cubic NiSi2 (nickel disilicide) (Fm-3m) by PET-OMat-S (machine-learned potential) (remark: without LO-TO splitting) → highest-frequency Γ mode without LO–TO splitting 300 cm⁻¹
tetragonal lead calcium copper selenide PbCaCu2Se4 (P4/mmm) by MACE-MPA-0 (machine-learned potential) (remark: without LO-TO splitting) → highest-frequency Γ mode without LO–TO splitting 200 cm⁻¹
orthorhombic TiGeO4 (Pmmm), -2% strain applied along the [100] axis by PW91 → direction-averaged hole mass mh (harmonic mean) 1.950 m₀
trigonal Al2PAs (P3m1) by PBE+D3(BJ) → calculated lowest direct band-gap energy E_dir 2.199 eV